Computed values

formula; space group; system; functional; result
AlB2-type MgB2; P6/mmm; Ag substituting for Mg, 1 in 24; HSE; near-Fermi-level density of states (DOS, window half-width ≈ 0.4 eV) 0.176 states/eV per atom
NiAs-type ScTe; P63/mmc; Mg substituting for Sc, 12.5% Mg; OFR2; near-Fermi-level density of states (DOS, window half-width ≈ 0.4 eV) 0.711 states/eV per atom
ZrTiSn2S4Se4; No. 2; -; v2-sregTM; near-Fermi-level density of states (DOS, window half-width ≈ 0.4 eV) 0.253 states/eV per atom
Hf6GaSb2; No. 189; -; r²SCAN; "near-Fermi-level density of states (DOS, window half-width ≈ 0.4 eV) 0.349 states/eV per atom; Voigt–Reuss–Hill shear modulus 66.15 GPa; Young's modulus (Voigt–Reuss–Hill average) 169.3 GPa; c11 225.8 GPa; c12 90.82 GPa; c13 90.47 GPa"